[TASK] interstitial H atom in the vicinity of the a-ZrO2/a-Al2O3 interface, z = 2.2 Å into a-Al2O3 (z = 0 at interface 1), nearest bonded atoms 1 O at q = +1 and 1 Al at q = -1 (remark: one site in one model; the same calculation in HSE06 missed its lab check): E(+1/-1) − E_V, with E_V of amorphous ZrO2 = 3.92 eV